| compound | space group | theory | result |
|---|---|---|---|
| ScNiCuZn | F-43m | r2SCAN | D<sub>calc</sub> 6.949 g/cc; mean nearest-neighbour (NN) spacing 2.623 angstrom; a-axis lattice constant 6.058 angstrom; average distance from the Sc site to its 14 nearest neighbors 2.797 angstrom |
| Sr<sub>2</sub>MgCd<sub>3</sub>In<sub>2</sub>Sn<sub>2</sub> | C2 | PBEsol | D<sub>calc</sub> 6.217 g/cc; mean nearest-neighbour (NN) spacing 2.967 angstrom; a-axis lattice constant 6.577 angstrom; unit-cell parameter b 12.42 angstrom; c-axis length 6.565 angstrom; lattice parameter β (conventional cell) 90.02 deg |
| TaTiSb | P4/nmm | r2SCAN | D<sub>calc</sub> 10.35 g/cc; mean nearest-neighbour (NN) spacing 2.766 angstrom; a-axis lattice constant 3.865 angstrom; c-axis length 7.532 angstrom; average distance from the Ta site to its 5 nearest neighbors 2.825 angstrom |
| Hf1 Sn1 Te4 | C2/m, no. 12 | r2SCAN+D3(BJ) | D<sub>calc</sub> 6.982 g/cc; mean nearest-neighbour (NN) spacing 2.895 angstrom; a-axis lattice constant 15.07 angstrom; unit-cell parameter b 3.966 angstrom; c-axis length 7.313 angstrom; lattice parameter β (conventional cell) 118.5 deg |
| YV<sub>2</sub>Sn<sub>2</sub> | I4/mmm | r2SCAN | D<sub>calc</sub> 6.838 g/cc; mean nearest-neighbour (NN) spacing 2.784 angstrom; a-axis lattice constant 4.042 angstrom; c-axis length 12.73 angstrom; average distance from the Sn site to its 5 nearest neighbors 2.713 angstrom |
| As1 Na2 Se4 Tl1 | I-42m, no. 121 | r2SCAN | D<sub>calc</sub> 4.551 g/cc; mean nearest-neighbour (NN) spacing 2.604 angstrom; a-axis lattice constant 7.512 angstrom; c-axis length 8.292 angstrom; average distance from the As site to its 4 nearest neighbors 2.328 angstrom |
| Ba2SrLa4O9 | R3 | r2SCAN | D<sub>calc</sub> 5.708 g/cc; mean nearest-neighbour (NN) spacing 2.386 angstrom; a-axis lattice constant 6.306 angstrom; c-axis length 26.91 angstrom; average bond length from Ba to its 3 closest atoms 2.624 angstrom; average bond length from Sr to its 3 closest atoms 2.519 angstrom |
| TlLaTe<sub>2</sub> | R3m | r2SCAN | D<sub>calc</sub> 6.398 g/cc; mean nearest-neighbour (NN) spacing 3.302 angstrom; a-axis lattice constant 4.649 angstrom; c-axis length 24.90 angstrom; average distance from the Tl site to its 6 nearest neighbors 3.555 angstrom |